GeSe with an amorphous structure, reaction Ge-Se + HF → Ge-F + H-Se of one molecule with one Ge-Se bond, for a representative 2.4 Å Ge–Se bond, attacked Ge coordinated by 2 Se and 2 Ge, leaving Se by 2 Ge, Ge–Se–Ge angle 96° by PBE0-D3(BJ) on r²SCAN+rVV10 geometries (remark: a learned potential made the glass; the attacked bond doesn't fully break) -> computed gap of the cell at Γ (at the transition state) 1.88 eV, computed gap of the cell at Γ (in the product) 1.95 eV